Calculated properties

DFT (r2SCAN) predicts that tetragonal PdAgF4 (I4/mcm) has a μ0M of 0.14 T and a spin polarisation at the Fermi level of -97 %.

r2SCAN+rVV10 gives orthorhombic PdKRbAs (Ama2) a μ0M of 0.053 T and a spin polarisation at the Fermi level of -39 %.

r2SCAN+U gives Sr4Ca4Co5Fe3O24 (P1) a μ0M of 0.71 T and a spin polarisation at the Fermi level of 100 %.

DFT (r2SCAN) predicts that Cr3Mn (P4/mmm) has a μ0M of 0.19 T and a spin polarisation at the Fermi level of 32 %.

r2SCAN+U gives tetragonal CuAg5F8 (I-4) a μ0M of 0.13 T.

DFT (r2SCAN) gives orthorhombic Ga2CuY3 (Pnma) a μ0M of 0.068 T and a spin polarisation at the Fermi level of 0.0 %.

DFT (r2SCAN) gives orthorhombic Np2PdNaSe4 (Cmcm) a μ0M of 0.41 T and a spin polarisation at the Fermi level of 58 %.

r2SCAN+rVV10 predicts that Zr3VS8 (R-3m) has a μ0M of 0.044 T.